Simulation summary

Calculations on an unsupported (011) nanosheet comprising 8 cationic layers of orthorhombic Pca21-HfO2 (P ∥ c, 4 H2O(ads) per face and 1 H⁺ transferred (+ face → − face) per 37 Å² cell) with r²SCAN+rVV10 (remark: not checked against measurements; some molecules are loosely bound and turn easily; sensitive to the arrangement of H; the k-mesh can miss a band edge) yield an EA (bulk band edge, positive polar face) of 2.11 eV and a bulk-referenced electron affinity (negative polarization face) of 0.53 eV.

With r²SCAN+rVV10, we obtain for an M-phase (P21/c) ZrO2 (110) film with 8 layers of metal ions and vacuum on both sides (surface oxygen replaced by fluorine (2 F per O), 2 O exchanged per side per 39 Å²) (remark: not checked against measurements; the k-mesh can miss a band edge) a bulk-referenced electron affinity (average of the two surfaces) of 5.51 eV.

With r²SCAN+rVV10, we obtain for an M-phase (P21/c) Hf0.5Zr0.5O2 (-111) film with 5 layers of metal ions and vacuum on both sides (layered Hf/Zr ordering, 3 adsorbed NH3 per face, 44 Å² surface cell) (remark: not checked against measurements; sensitive to the arrangement of H; the k-mesh can miss a band edge) an electron affinity (EA) from the bulk conduction band minimum, higher-vacuum-level face of 0.29 eV and an electron affinity from the bulk CBM at the surface with the lower vacuum level of 0.27 eV.